We ran DFT-PBEsol on TiV (space group P21/m) and found that its volume is 14.7 Å³ per atom. We ran the study of adsorption in HSE06+D4 (starting from r2SCAN's structures) on the (0001) surface of Nb4GaC2 (space group P63/mmc) and found that its adsorption energy of O by HSE06+D4 is -2.818 eV. We ran DFT-PBEsol on ScNbGe (space group P4/nmm) and found that its formation energy is -0.69 eV per atom. We ran DFT-r2SCAN on Zr7Te (space group Fm-3m) and found that its shear modulus is 38 GPa and its Young's modulus is 100 GPa. When the (010) facet of orthorhombic MgGeN2 (space group Pna21) is calculated with DD-RSH-CAM, as a correction to r2SCAN, the ionisation energy by DD-RSH-CAM is 6.91 eV and the electron affinity by DD-RSH-CAM is 2.05 eV. When the (221) facet of Tb2MgGe2 (space group P4/mbm) is calculated with DFT-r2SCAN, the surface energy is 1.34 J/m². When Hf2ON2 (space group P1) is calculated with an optimally tuned hybrid with spin-orbit coupling, the calculated band gap is 3.15 eV. When Zn2Sn2As3N (space group C2) is calculated with HSEsol, the volume is 21.1 Å³ per atom. We ran DFT-r2SCAN on CuPt-ordered InGaP2 and found that its density is 4.45 g/cm³, its energy above competing phases is 42 meV/atom and its cohesive energy is 3.41 eV/atom. When AgBiSCl2 (space group Cmcm) is calculated with optB86b-vdW, the formation energy is -0.74 eV per atom. We ran DFT-HSE06 on GdMnO4 (space group I41/amd) and found that its calculated band gap is 3.19 eV. When Li2MnSi4O10 (space group P-1) is calculated with DFT-r2SCAN, the shear modulus is 33 GPa and the Young's modulus is 80 GPa.